{"formula": "C4H12AuN2O6", "sg": "C2/c", "xc": "HSEsol", "computed band gap [eV]": 0.00}
{"formula": "HgTe", "sg": "P3221", "case": "-3.6% uniaxial strain along [0001]", "xc": "r2SCAN", "median optical transition energy E_med [eV]": 2.965, "ΔE vs. the undeformed cell [meV atom⁻¹]": 4.007, "uniaxial stress (+ tensile, − compressive) [GPa]": -1.056}
{"formula": "Sr2CoOsO6", "sg": "I4/m", "xc": "PBEsol", "bulk modulus K [GPa]": 159}
{"formula": "C4H3N3", "sg": "Pc", "case": "under uniaxial strain of +3% in the [001] direction", "xc": "LDA", "hole effective mass m_h* harmonically averaged over directions [m0]": 4.389, "ΔE vs. the undeformed cell [meV atom⁻¹]": 1.912, "uniaxial stress (+ tensile, − compressive) [GPa]": 1.974}
{"formula": "MgNa4Si2Se6", "sg": "C2", "xc": "r2SCAN", "remark": "doubtful", "hole effective mass m_h* harmonically averaged over directions [m0]": 1.324}
{"formula": "Hf3Si", "sg": "Pmmn", "xc": "MACE-MPA-0 (machine-learned potential)", "mean atomic volume [Å³/atom]": 19.1}
{"formula": "Ag2SrSeTe", "sg": "P3m1", "xc": "rev-vdW-DF2", "elastic modulus C33 [GPa]": 69.26, "elastic modulus C44 [GPa]": 4.10, "ν_H": 0.399, "longitudinal wave velocity of the polycrystalline aggregate [km s⁻¹]": 3.095, "v_t (polycrystal) [km s⁻¹]": 1.267, "θ_D^el [K]": 141.6}
{"formula": "MnCo", "sg": "Pm-3m", "xc": "PBEsol", "lattice constant a [Å]": 2.809, "density [g/cm^3]": 8.533, "mean nearest-neighbour (NN) spacing [Å]": 2.433, "shortest Co–X distance (X in the first shell) [Å]": 2.433, "maximum first-shell Co–neighbour separation r_max [Å]": 2.433}
{"formula": "C5H5BrClN", "sg": "Pca21", "case": "at 0.5 GPa", "xc": "HISS", "computed band gap [eV]": 4.58}
{"formula": "Pt2VGe", "sg": "I4/mmm", "xc": "PBEsol", "remark": "not the ground state", "mean atomic volume [Å³/atom]": 14.5}
{"formula": "CoPSe", "sg": "P213", "xc": "CAM-B3LYP", "computed minimum direct band gap [eV]": 4.793}
{"formula": "CoNi2Si4", "sg": "R-3m", "case": "on the lattice of CoNi2Ge4", "xc": "PBEsol", "computed band gap [eV]": 0.00}